compound & theory & remark & result \\
\hline
a single Ru adatom on θ-TaN(0001), with a full layer of NH in the places of the next N & RPBE & the same calculation in r2SCAN+rVV10 missed its lab check on metal adatoms; the adatom is metastable, as it's lower once it enters or rearranges the surface; it has partly or wholly broken a bond of the surface; an idealized termination & adsorption energy from the free atom (negative if bound) -2.472 eV \\
asymmetric 54.0° grain boundary (-2 -11 8)/(-4 -1 2) (Σ63) in L12 Al3Sc & DFT-r2SCAN & not checked against measurements & grain boundary energy 1.17 J/m² \\